Computed values

The (001) face of orthorhombic NdCrO3 was studied in r2SCAN+U, where its surface formation energy equals 1.75 J/m2.

The (211) face of Rh2WO6 [P4_2/mnm] was studied in DFT (r2SCAN), where its surface formation energy equals 1.57 J/m2.

Within r2SCAN+rVV10, Gd2SnO5 [R-3m] is found to have a highest magnetic moment on any atom of 6.82 Bohr magnetons, a magnetization of 0.00 T and a lowest energy among non-FM spin configurations, referenced to FM of -4 meV per magnetic atom.

Within r2SCAN+U, Fe5Mo3O12 [R-3] (remark: the magnetic order is undecided) is found to have a magnetization M of 0.00 μ_B/atom.